Relaxed structures from a DFT study of rock-salt MgO with 2 Be for Mg in 16 formula units; one quasi-random cell, (111) film at 0% biaxial strain

They can include metastable forms, forms that only their symmetry keeps from distorting, and reference structures, such as a clean host or a free molecule. Many lattices were held, and may come from another functional. Learned potentials proposed many of the starting structures, and made any amorphous part.

A crystal, started in the rock salt structure (2 Be, 14 Mg and 16 O atoms), loosely relaxed in PBEsol while clamped as a (111) film:
32
Lattice="4.1918 4.114 4.2163 4.1917 4.1873 -4.1862 -4.2015 4.2236 -4.2246" pbc="T T T"
Mg -0.11 6.393 -6.337
O 2.059 6.495 -6.287
Be 2.391 8.066 -5.96
O 2.057 8.37 -4.383
O -2.108 4.376 -4.254
Mg 4.185 4.27 -4.158
O -0.211 6.278 -4.177
Mg 2.045 6.28 -4.18
O 4.091 6.305 -4.205
Be -1.815 5.887 -3.785
Mg 4.183 6.244 -2.156
Mg 0.048 2.101 -2.083
O -0.184 4.189 -2.089
Mg 2.049 4.172 -2.07
O 4.075 4.202 -2.103
Mg -0.031 6.331 -2.079
O 2.016 6.337 -2.134
Mg 2.061 8.441 -2.13
O 4.158 8.398 -2.125
Mg 4.088 4.193 -0.056
Mg 6.254 6.256 -0.076
Mg 0.046 4.167 0.016
O 2.046 4.333 -0.01
O -0.039 6.324 -0.043
O 4.155 6.286 -0.046
Mg 2.059 6.36 -0.009
Mg 4.164 8.31 -0.038
O 6.21 8.361 -0.045
O 2.092 2.099 1.962
Mg 2.068 4.192 2.026
O 6.239 6.242 1.953
O 4.162 4.182 2.07

A crystal, started in the rock salt structure (BeMg7O8), relaxed in PBEsol while clamped as a (111) film:
{"group": "Cm", "cell": {"a": 8.398, "b": 11.777, "c": 7.275, "beta": 125.16}, "sites": [["Be", "2a", 0.002, 0.5, 0.3414], ["Be", "2a", 0.348, 0, 0.868], ["Mg", "2a", 0.011, 0, 0.2694], ["Mg", "2a", 0.2589, 0.5, 0.7664], ["Mg", "4b", 0, 0.2556, 0.2499], ["Mg", "4b", 0.1292, 0.1226, 0.0015], ["Mg", "4b", 0.1373, 0.3742, 0.0177], ["Mg", "4b", 0.2499, 0.2471, 0.7506], ["Mg", "4b", 0.3695, 0.1282, 0.5121], ["Mg", "4b", 0.386, 0.3802, 0.5074], ["O", "2a", 0.2641, 0.5, 0.2585], ["O", "2a", 0.2728, 0, 0.2668], ["O", "2a", 0.4884, 0, 0.7701], ["O", "2a", 0.4969, 0.5, 0.7593], ["O", "4b", 0.0024, 0.249, 0.7543], ["O", "4b", 0.1129, 0.3868, 0.4935], ["O", "4b", 0.1218, 0.1342, 0.4917], ["O", "4b", 0.2507, 0.249, 0.2522], ["O", "4b", 0.3744, 0.118, 0.9935], ["O", "4b", 0.3764, 0.3732, 0.0012]]}
